DFT results

Compound & Symmetry & Method & Remark & Result \\
\hline
tetragonal Co$_{9}$PtNi$_{2}$ & P4/mmm & EAM (force field) & without LO-TO splitting & highest zone-center phonon 309 cm-1 \\
trigonal SiAl$_{2}$ & P$\bar{3}$m1 & DFT (PBE) & - & formation energy 0.15 eV/atom \\
rhombohedral HfVO$_{4}$ & R$\bar{3}$m & r2SCAN meta-GGA & - & formation energy -3.04 eV/atom \\
trigonal InAl$_{2}$Sb$_{3}$ & P3m1 & DFT (PBE) & - & bulk modulus 45 GPa \\